First-principles data

clean Si(001)-2×1, reaction SnH4(g) → SnH3* + H* (dissociative adsorption) at the two atoms of one dimer (bare Ge and bare Ge), 2.36 nm² cell by r²SCAN+rVV10 -> R(Sn-Ge) in the transition-state geometry, new bond 3.11 Å, R(H-Ge) in the transition-state geometry, new bond 1.66 Å, TS bond length of the Sn–H bond that is cleaved 2.00 Å, lower bound on the size of the imaginary frequency along the reaction coordinate at the TS 72 cm⁻¹